Calculated properties

Mn4TaHf (P-6m2) by DFT (r2SCAN) -> product of resistivity and electron mean free path along the least favourable axis 66.3 ×10⁻¹⁶ Ω m²